Computed values

Formula; Space group; Case; Method; Remark; Result
Bi2CuSbO6; P2_1/c, #14; antimony-on-bismuth antisite (SbBi); HSE06 hybrid DFT; -; "transition level above valence band (+1/0) 0.69 eV; transition level below conduction band (+1/0) 2.18 eV; transition level above valence band (0/-2) 2.06 eV; transition level below conduction band (0/-2) 0.81 eV"
zircon-type hafnium silicate; -; fluorine-hydrogen pair (F_O–H_i); HSE06 hybrid DFT; -; "transition level above valence band (+2/0) 3.93 eV; transition level below conduction band (+2/0) 3.31 eV"
GaAl3P4; P-43m; V on Ga's site; r²SCAN with HSE06 band edges; -; "transition level above valence band (+1/0) 0.34 eV; transition level below conduction band (+1/0) 1.98 eV; transition level above valence band (0/-1) 2.05 eV; transition level below conduction band (0/-1) 0.27 eV"
ScSbSe3; R3m, #160; vacancy on the selenium sublattice (VSe), site at 0 0 0.82, multiplicity 3, Wyckoff letter a; r²SCAN+rVV10 with HSE06 band edges; further charges may be stable; "transition level above valence band (+2/-2) 0.06 eV; transition level below conduction band (+2/-2) 1.18 eV"
Ba2MgC6O6N6; R-3, #148; lithium atom occupying a magnesium lattice site (LiMg); r²SCAN with HSE06 band edges; further charges may be stable; "transition level above valence band (0/-1) 0.91 eV; transition level below conduction band (0/-1) 4.79 eV"
ordered GaAs0.875P0.125; F-43m, #216; phosphorus self-interstitial (P_i); HSE06 hybrid DFT; -; "transition level above valence band (+1/0) 0.20 eV; transition level below conduction band (+1/0) 1.29 eV; transition level above valence band (0/-1) 0.94 eV; transition level below conduction band (0/-1) 0.55 eV"
tetragonal zinc orthotitanate; -; vacancy on the titanium sublattice (VTi); r²SCAN with HSE06 band edges; further charges may be stable; "transition level above valence band (+1/0) 1.17 eV; transition level below conduction band (+1/0) 2.99 eV; transition level above valence band (0/-1) 1.26 eV; transition level below conduction band (0/-1) 2.90 eV; transition level above valence band (-1/-2) 1.69 eV; transition level below conduction band (-1/-2) 2.48 eV"
ceria (CeO2); -; scandium-vacancy pair (ScCe–VO); HSE06 hybrid DFT; a lower state of Sc_Ce–v_O(0) may be missing; "transition level above valence band (+1/0) 2.89 eV; transition level below conduction band (+1/0) 0.63 eV"
AgMgGaSe3; Cm; Mg on Ag's site; r²SCAN+rVV10 with HSE06 band edges; -; "transition level above valence band (+1/0) 1.27 eV; transition level below conduction band (+1/0) 0.03 eV"
ordered CuIn0.5Al0.5Se2; I-4, #82; vacancy on the selenium sublattice (VSe); DD-RSH-CAM; -; "transition level above valence band (+2/0) 0.53 eV; transition level below conduction band (+2/0) 1.50 eV"
CdBe2Se3; Fdd2; interstitial Cd; HSE06 hybrid DFT; -; "transition level above valence band (-1/-2) 3.25 eV; transition level below conduction band (-1/-2) 0.09 eV"
InAl2P3; Cc, #9; hydrogen interstitial (H_i); DD-RSH-CAM; -; "transition level above valence band (+1/-1) 1.49 eV; transition level below conduction band (+1/-1) 0.97 eV"